Compound, Symmetry, Case, Functional, Remark, Result
pyrite-type silicon diphosphide, Pa-3, "Ge-for-Si substitution, 1 in 8", r²SCAN, -, density of states within about 0.4 eV of the Fermi level 0.115 states/eV per atom
CuAl2, -, "film with its surfaces parallel to the (100) planes, about 13 Å thick", GGA-PBEsol, doubtful, density of states within about 0.2 eV of the Fermi level 0.362 states/eV per atom